Calculated properties

Formula, Method, Remark, "Distance from the Hf atom to its nearest neighbour, S (charge -1) [Å]", Bader charge of the Hf atom (charge -1) [e], "Distance from the H atom to its nearest neighbour, S (charge -1) [Å]", Height of the H atom above the sheet's outer atomic plane (charge -1) [Å], Bader charge of the H atom (charge -1) [e]
Hf on W's site beside an adatom of H in free-standing monolayer 2H-WS2, hybrid DFT (HSE06), "the same atoms are lower as another defect; such sites, shapes and spins missed their lab check", 2.49, 1.93, 1.35, 1.22, 0.06